rVV10 gives a sheet of TeSe₂ in #12 (4-layer stack) an ionization potential of 4.9 eV.
HSEsol gives a (1 1 0)-oriented surface of zirconium(IV) oxide in #29 (3.6-Å-thick slab) an ionization potential of 6.8 eV.